Calculated properties

Li6NCl3 [P-3m1, No. 164] by HSE06 → unit-cell edge length a 3.615 Å, cell parameter along the c axis 12.46 Å, mass density 1.907 g cm⁻³, mean NN distance 2.257 Å, minimum distance between any two atoms 1.901 Å
quicklime, substitutional germanium impurity at the oxygen site (Ge_O), 3.7% Ge by r²SCAN → unit-cell edge length a 4.850 Å, average distance from the dopant site to its 6 nearest neighbors 2.653 Å, ΔV/V (per-atom volumes) 3.515 %
BaIn4Ge2 [P42/mnm], As substituting for Ge, 1 in 8 by r²SCAN → unit-cell edge length a 9.259 Å, cell parameter along the c axis 4.444 Å, average distance from the dopant site to its 6 nearest neighbors 3.012 Å, ΔV/V (per-atom volumes) 0.289 %
CdZn4O5 [I-4m2, No. 119], substitutional bismuth impurity at the cadmium site (Bi_Cd), 1 in 5 by r²SCAN → unit-cell edge length a 3.298 Å, cell parameter along the c axis 23.45 Å, average distance from the dopant site to its 4 nearest neighbors 2.238 Å, ΔV/V (per-atom volumes) 1.351 %
BaPd2Al3 [Cmcm, No. 63] by r²SCAN → unit-cell edge length a 10.93 Å, lattice parameter b 8.051 Å, cell parameter along the c axis 5.511 Å
Ba2SrAl2As4 [P-1, No. 2] by r²SCAN → unit-cell edge length a 4.194 Å, lattice parameter b 7.959 Å, cell parameter along the c axis 8.463 Å
YRhAl5 [P4/mmm, No. 123], substitutional cadmium impurity at the aluminum site (Cd_Al) (12-fold site), 2.5% Cd by r²SCAN → unit-cell edge length a 4.280 Å, cell parameter along the c axis 6.895 Å, ΔV/V (per-atom volumes) 0.452 %
Mn5Si3-type Y5Si3, substitutional potassium impurity at the yttrium site (K_Y) (15-fold site), 1 in 20 by r²SCAN → unit-cell edge length a 8.461 Å, cell parameter along the c axis 6.481 Å, average distance from the dopant site to its 15 nearest neighbors 3.587 Å, ΔV/V (per-atom volumes) 1.477 %
Ni6Cu5Al [Immm, No. 71] by r²SCAN → unit-cell edge length a 3.581 Å, lattice parameter b 6.879 Å, cell parameter along the c axis 10.70 Å, mass density 8.776 g cm⁻³, mean NN distance 2.467 Å, minimum distance between any two atoms 2.459 Å
Pd5ZnP [P4/mmm, No. 123] by r²SCAN → unit-cell edge length a 3.889 Å, cell parameter along the c axis 6.812 Å
Zr3Co2PtAl3 [P-62m, No. 189] by r²SCAN → unit-cell edge length a 6.969 Å, cell parameter along the c axis 3.502 Å
Co2Al5 [P63/mmc, No. 194], substitutional ruthenium impurity at the aluminum site (Ru_Al) (next to 6 Al and 6 Co), 1 in 20 by r²SCAN → unit-cell edge length a 7.568 Å, cell parameter along the c axis 7.646 Å, average distance from the dopant site to its 12 nearest neighbors 2.554 Å, ΔV/V (per-atom volumes) 0.495 %
Cu2HgSnS4 [I-42m, No. 121], substitutional nickel impurity at the mercury site (Ni_Hg), 1 in 4 by r²SCAN → unit-cell edge length a 5.536 Å, cell parameter along the c axis 10.82 Å, average distance from the dopant site to its 4 nearest neighbors 2.272 Å, ΔV/V (per-atom volumes) -2.837 %
TiAlBr6 [R-3] by r²SCAN → unit-cell edge length a 6.442 Å, cell parameter along the c axis 17.41 Å, mass density 4.415 g cm⁻³, mean NN distance 2.532 Å, mean interatomic distance between bromine and its 2 nearest neighbouring atoms 2.557 Å
tin monoselenide, isolated sheet by PBEsol → unit-cell edge length a 4.232 Å, thickness t measured between outermost atomic centres 2.704 Å
ZrGaAl2 [P4/mmm, No. 123] by r²SCAN → unit-cell edge length a 4.069 Å, cell parameter along the c axis 4.090 Å
MnNi5 [Cmmm] by r²SCAN → unit-cell edge length a 3.527 Å, lattice parameter b 10.56 Å, cell parameter along the c axis 3.530 Å, mass density 8.799 g cm⁻³, mean NN distance 2.464 Å, minimum distance between any two atoms 2.441 Å
Mg2HfIn [P4/mmm, No. 123], substitutional niobium impurity at the hafnium site (Nb_Hf), 1 in 8 by r²SCAN → unit-cell edge length a 4.312 Å, cell parameter along the c axis 4.482 Å, average distance from the dopant site to its 12 nearest neighbors 3.051 Å, ΔV/V (per-atom volumes) -0.919 %
Ac2CoSnO6 [C2/m, No. 12], substitutional aluminum impurity at the cobalt site (Al_Co), 1 in 4 by r²SCAN (remark: not the ground state) → unit-cell edge length a 9.976 Å, lattice parameter b 5.698 Å, cell parameter along the c axis 5.811 Å, average distance from the dopant site to its 6 nearest neighbors 1.960 Å, ΔV/V (per-atom volumes) -1.040 %
LiPb11Cd4Te16 [Cm, No. 8] by PBEsol → unit-cell edge length a 8.905 Å, lattice parameter b 17.89 Å, cell parameter along the c axis 13.32 Å
ScZrP2 [P4/mmm, No. 123] by r²SCAN → unit-cell edge length a 3.751 Å, cell parameter along the c axis 5.283 Å, mass density 4.427 g cm⁻³, mean NN distance 2.641 Å, minimum distance between any two atoms 2.641 Å
Ge9Si7 [R3m, No. 160], substitutional carbon impurity at the germanium site (C_Ge) (site 6 of 9), 1 in 27 by r²SCAN → unit-cell edge length a 3.899 Å, cell parameter along the c axis 76.43 Å, average distance from the dopant site to its 4 nearest neighbors 2.043 Å, ΔV/V (per-atom volumes) -2.612 %
CuZnRhO4 [Imma] by r²SCAN → unit-cell edge length a 5.719 Å, lattice parameter b 6.015 Å, cell parameter along the c axis 8.809 Å
GaAl2P2Sb [Imm2, No. 44], substitutional tin impurity at the antimony site (Sn_Sb), 1 in 5 by r²SCAN → unit-cell edge length a 3.997 Å, lattice parameter b 4.003 Å, cell parameter along the c axis 17.33 Å, average distance from the dopant site to its 4 nearest neighbors 2.587 Å, ΔV/V (per-atom volumes) 0.036 %
Ca3Ni7B2 [C2/m, No. 12], substitutional iron impurity at the nickel site (Fe_Ni) (12-fold site), 1 in 21 by r²SCAN → unit-cell edge length a 8.837 Å, lattice parameter b 5.119 Å, cell parameter along the c axis 7.629 Å, average distance from the dopant site to its 2 nearest neighbors 2.058 Å, ΔV/V (per-atom volumes) 0.527 %
Pb8S5Se3 [P2/m, No. 10] by r²SCAN → unit-cell edge length a 7.407 Å, lattice parameter b 8.556 Å, cell parameter along the c axis 7.410 Å
scheelite-type lutetium orthovanadate, substitutional bismuth impurity at the lutetium site (Bi_Lu), 1 in 8 by r²SCAN → unit-cell edge length a 4.988 Å, cell parameter along the c axis 11.07 Å, average distance from the dopant site to its 8 nearest neighbors 2.411 Å, ΔV/V (per-atom volumes) 1.472 %
Pt5Ni, slab cut parallel to the (010) plane, about 12 Å thick by PBEsol → unit-cell edge length a 3.855 Å, lattice parameter b 3.860 Å, mean NN distance 2.664 Å, thickness t measured between outermost atomic centres 9.460 Å
C15 GdNi2, substitutional lutetium impurity at the gadolinium site (Lu_Gd), 1 in 8 by PBEsol → unit-cell edge length a 7.064 Å, average distance from the dopant site to its 16 nearest neighbors 2.945 Å, ΔV/V (per-atom volumes) -0.561 %
Ti5GaSi2 [I4/mcm, No. 140] by r²SCAN → unit-cell edge length a 6.614 Å, cell parameter along the c axis 11.42 Å
alpha-stannous oxide [P4/nmm, No. 129], substitutional silver impurity at the tin site (Ag_Sn), 1 in 16 by r2SCAN+rVV10 → unit-cell edge length a 3.771 Å, cell parameter along the c axis 4.683 Å, average distance from the dopant site to its 4 nearest neighbors 2.464 Å, ΔV/V (per-atom volumes) -2.852 %
xifengite (Fe5Si3), substitutional lithium impurity at the iron site (Li_Fe) (8-fold site), 5% Li by PBEsol → unit-cell edge length a 6.603 Å, cell parameter along the c axis 4.606 Å, average distance from the dopant site to its 8 nearest neighbors 2.330 Å, ΔV/V (per-atom volumes) -0.582 %